Computed values

Cr1 Pd6 Zn1 (space group Pmmm), mercury incorporated on the zinc sublattice (Hg_Zn), 1 of 4 replaced | SevenNet-0 (machine-learned potential) | substitutional energy: 0.88 eV
1T-platinum disulfide, tantalum incorporated on the platinum sublattice (Ta_Pt), 1 of 9 replaced | DFT-LDA (remark: doubtful: it includes the strain energy of another functional's geometry) | substitutional energy: -0.82 eV
Ca2 N1 Sr1 Zn1 (space group Pmmm), sodium incorporated on the strontium sublattice (Na_Sr), 1 of 6 replaced | GGA-PBEsol | substitutional energy: 0.97 eV
Sc2Ru3Ni (space group R-3m), Zr substituting for Sc, 1 in 8 | r²SCAN+rVV10 | substitutional energy: 0.08 eV
1T-titanium diselenide, lead incorporated on the titanium sublattice (Pb_Ti), 1 of 9 replaced | mBEEF (remark: doubtful: it includes the strain energy of another functional's geometry) | substitutional energy: 4.07 eV
Mn2 Sb2 Sr1 (space group P-3m1), germanium incorporated on the antimony sublattice (Ge_Sb), 1 of 12 replaced | r²SCAN+rVV10 | substitutional energy: 0.93 eV
rock-salt indium arsenide (space group Fm-3m), cadmium incorporated on the indium sublattice (Cd_In), 1 of 16 replaced | r²SCAN (remark: doubtful: this method may have relaxed the cell to another structure than the given one) | substitutional energy: 0.36 eV
K3 Po2 Se2 Ta1 (space group Fmm2), tungsten incorporated on the tantalum sublattice (W_Ta), 1 of 4 replaced | r²SCAN | substitutional energy: 2.30 eV
La2 Ni3 Ru1 (space group R-3m), zirconium incorporated on the lanthanum sublattice (Zr_La), 1 of 8 replaced | PET-OMAD-S (machine-learned potential) | substitutional energy: 0.27 eV
C3 Hf1 Nb1 Ta1 (space group P4mm), tungsten incorporated on the tantalum sublattice (W_Ta) (site 2 of 2), 1 of 8 replaced | r²SCAN | substitutional energy: 1.90 eV
Zr4GaC2 (space group Cmcm), Ta substituting for Zr (4-fold site), 1 in 24 | MS-PBEl (remark: doubtful: it includes the strain energy of another functional's geometry) | substitutional energy: 1.14 eV
Ag1 Al1 O4 Zn2 (space group I-42m), fluorine incorporated on the oxygen sublattice (F_O), 1 of 20 replaced | r²SCAN | substitutional energy: -0.12 eV
Rh1 Si3 Y2 (space group P6_3/mmc), hafnium incorporated on the yttrium sublattice (Hf_Y) (next to 12 Si), 1 of 8 replaced | HSE (remark: doubtful: it includes the strain energy of another functional's geometry) | substitutional energy: 0.99 eV
delta-tungsten mononitride (space group P-6m2), silver incorporated on the tungsten sublattice (Ag_W), 1 of 18 replaced | GGA-PBEsol | substitutional energy: 0.91 eV
aluminum nitride (AlN) (space group R3m), arsenic incorporated on the nitrogen sublattice (As_N) (site 2 of 5), 1 of 35 replaced | PBEsol+D4 | substitutional energy: 5.29 eV
As1 Ba1 Tl1 (space group P3m1), cadmium incorporated on the thallium sublattice (Cd_Tl), 1 of 9 replaced | GGA-PBEsol | substitutional energy: 0.40 eV
At1 Bi1 (space group C2/m), arsenic incorporated on the bismuth sublattice (As_Bi) (3-fold site), 1 of 12 replaced | r²SCAN+D4 | substitutional energy: 0.13 eV
Cr2 V1 W1 (space group P4/mmm), niobium incorporated on the tungsten sublattice (Nb_W), 1 of 8 replaced | HSE | substitutional energy: 0.42 eV
F1 P1 Rh1 Sr1 (space group P4/nmm), gallium incorporated on the rhodium sublattice (Ga_Rh), 1 of 8 replaced | r²SCAN | substitutional energy: 1.66 eV
MgLa2MnC (space group P4/mmm), N substituting for C, 1 in 6 | r²SCAN | substitutional energy: -2.16 eV
Ca1 Mg1 Y1 Zn1 (space group F-43m), copper incorporated on the zinc sublattice (Cu_Zn), 1 of 8 replaced | AM05 (remark: doubtful: it includes the strain energy of another functional's geometry) | substitutional energy: 0.62 eV
Co2AlSi2 (space group P-3m1), Sb substituting for Si, 1 in 18 | r²SCAN | substitutional energy: 1.72 eV
rhombohedral arsenic telluride, sulfur incorporated on the arsenic sublattice (S_As), 1 of 14 replaced | r²SCAN+D3(BJ) | substitutional energy: 0.69 eV
Zn4BeS5 (space group I-4m2), B on the Zn site (site 2 of 2), sublattice concentration 1/20 | r²SCAN+D3(BJ)-ATM (remark: doubtful: it includes the strain energy of another functional's geometry) | substitutional energy: 4.03 eV
Mo3 N4 Ta2 W1 (space group P4mm), oxygen incorporated on the nitrogen sublattice (O_N) (site 2 of 4), 1 of 16 replaced | SOGGA11 (remark: doubtful: it includes the strain energy of another functional's geometry) | substitutional energy: -0.03 eV
Ti4SnC2P (space group P-6m2), Ta substituting for Ti (site 2 of 2), 1 in 16 | GGA-PBEsol | substitutional energy: 0.42 eV
Br9 Cs1 Hf2 (space group P2/c), tellurium incorporated on the bromine sublattice (Te_Br) (site 2 of 5), 1 of 36 replaced | r²SCAN+D3(BJ) (remark: doubtful: it includes the strain energy of another functional's geometry) | substitutional energy: 2.82 eV
Ag2 Ca3 P4 Zn2 (space group P-3m1), sodium incorporated on the calcium sublattice (Na_Ca) (next to 3 Ag, 6 P and 3 Zn), 1 of 9 replaced | PET-MAD-S 1.6 (machine-learned potential) | substitutional energy: 1.53 eV
Ga4TeSe3 (space group Pmn21), Ge substituting for Ga (site 3 of 4), 1 in 16 | DFT-LDA (remark: doubtful: it includes the strain energy of another functional's geometry) | substitutional energy: 1.47 eV
Pt2AuCu5 (space group I4/mmm), Pd substituting for Cu (next to 8 Cu and 4 Pt), 1 in 20 | DFT-LDA (remark: doubtful: it includes the strain energy of another functional's geometry) | substitutional energy: -0.10 eV
Ca3Al2P4 (space group C2/c), Se substituting for P (6-fold site), 1 in 16 | r²SCAN+rVV10 | substitutional energy: 0.20 eV
Co12 Mo2 Ti1 W1 (space group P-6m2), rhenium incorporated on the molybdenum sublattice (Re_Mo), 1 of 6 replaced | HSE | substitutional energy: 0.26 eV